DFT results

Task: estimate the r2SCAN result for tetragonal In1 Rh5 Si2 Y2 in #127.
Answer: ε″ (interband, 3 eV) 10 and ε″ (interband, 5 eV) 10